compound & space group & system & theory & remark & directionally averaged hole effective mass (harmonic mean) [m_0] \\
\hline
AlGa$_2$N$_4$Y & Pm, No. 6 & - & r2SCAN+rVV10 & - & 2.774 \\
Ba3ZrTi2O9 & Pmm2 & at 8 GPa & PBE & doubtful & 1.238 \\
ordered PbZr$_{0.5}$Ti$_{0.5}$O$_3$ & P4/mmm, No. 123 & - & PBEsol & - & 0.434 \\
ordered Sc$_{0.75}$Al$_{0.25}$N & P-43m, No. 215 & - & PBEsol & - & 1.929 \\
sodium hexafluorogallate (Na$_3$GaF$_6$) & Fm-3m, No. 225 & - & r2SCAN & doubtful & 3.243 \\
O$_6$Sc$_2$SiZn & I4/m, No. 87 & under an applied pressure of 2 GPa & LDA & doubtful & 1.210 \\
NaH6TeO6F & R3 & - & PBE & doubtful & 6.364 \\
LaScO3 & P3m1 & - & mBJ & - & 2.295 \\